Calculated properties

Compound	Symmetry	Case	Method	Remark	Formation energy per atom [eV/atom]
tetragonal WSi	P4/nmm	-	PET-OMat-S (machine-learned potential)	-	-0.27
rhombohedral ordered IrSbSe0.25S0.75	R3	-	DFT-PBEsol	-	-0.51
tetragonal ordered Sr0.5Ca0.5Al2Po4	P422	-	PET-MAD-S 1.6 (machine-learned potential)	-	-0.69
orthorhombic ordered TiNiGe0.5Si0.5	Pmc21	-	DFT-PBEsol	-	-0.84
ZrRhAs	P-62m	-	DFT-r2SCAN	-	-1.11
orthorhombic MoIr	Pmma	-	DFT-r2SCAN	-	-0.33
monoclinic FeNiSe4	C2/m	isolated sheet, 1 layer	DFT (LDA)	doubtful: it includes the strain energy of another functional's geometry	-0.21
rhombohedral Sc2Pd4ZnIn	R-3m	-	r2SCAN+rVV10	doubtful: it includes the strain energy of another functional's geometry	-0.85
tetragonal Ti5Cu2Ni	I4/mmm	-	mBEEF	-	-0.07
rhombohedral Pd3Au3Ag3In5Sn	R3	-	DFT-r2SCAN	-	-0.23
cubic Rh3Ga	Pm-3m	-	DFT (LDA)	-	-0.25
monoclinic V2MoS6	C2/m	isolated sheet, 1 layer	PET-OMat-S (machine-learned potential)	doubtful: it includes the strain energy of another functional's geometry	-0.80
tetragonal ZrNiCuSi2	I-4m2	-	SCAN+rVV10	doubtful: it includes the strain energy of another functional's geometry	-0.72
orthorhombic NiCu3Ag3Zn	Amm2	-	DFT (LDA)	doubtful: it includes the strain energy of another functional's geometry	0.11
Ba2SrPd	Immm	-	DFT-HSE06	doubtful: it includes the strain energy of another functional's geometry	-0.42
tetragonal Tl2TeCl4Br2	I4/m	-	DFT-r2SCAN	-	-0.92